{"compound": "Sr₃Ga₂Ge₂", "space_group": "No. 71", "method": "r2SCAN", "interband ε2 at 3 eV": 12, "interband ε2 at 5 eV": 6.9}
{"compound": "Mg₂GeO₄", "space_group": "No. 74", "method": "r2SCAN", "Bader partial charge averaged over Mg sites [e]": 1.75, "Bader partial charge averaged over Ge sites [e]": 2.49, "Bader partial charge averaged over O sites [e]": -1.50}
{"compound": "Mg₃Rh₄Ga", "space_group": "No. 166", "method": "r2SCAN", "interband ε2 at 0.5 eV": 48, "interband ε2 at 0.75 eV": 22, "interband ε2 at 1 eV": 15, "interband ε2 at 1.25 eV": 11, "interband ε2 at 1.5 eV": 10, "interband ε2 at 2 eV": 13}
{"compound": "NpGa₂", "space_group": "No. 191", "method": "r2SCAN", "V/N [Å³ per atom]": 21.7}
{"compound": "La₆BiP₂Te₃", "space_group": "No. 12", "method": "r2SCAN+rVV10", "centre of gravity of the occupied Te 5p states with respect to the Fermi energy [eV]": -3.55}
{"compound": "FeCu₅Al₂", "space_group": "No. 123", "method": "r2SCAN", "C11 [GPa]": 192, "C12 [GPa]": 107, "C13 [GPa]": 140, "C33 [GPa]": 167, "C44 [GPa]": 100, "C66 [GPa]": 77.6}
{"compound": "Ca₃AsBr₂Cl", "space_group": "No. 123", "method": "r2SCAN+rVV10", "E above hull [meV atom⁻¹]": 6, "crystal binding energy relative to isolated atoms [eV atom⁻¹]": 4.14, "D_calc [g/cm³]": 3.27}
{"compound": "La₆NiIr₂Pt", "space_group": "No. 146", "method": "r2SCAN", "La 5d electron count per atom (filled states)": 2.1, "centre of gravity of the occupied La 5d states with respect to the Fermi energy [eV]": -2.20, "La 4f electron count per atom (filled states)": 0.2, "centre of gravity of the occupied La 4f states with respect to the Fermi energy [eV]": -2.13, "Ni 3d electron count per atom (filled states)": 8.9, "centre of gravity of the occupied Ni 3d states with respect to the Fermi energy [eV]": -1.97}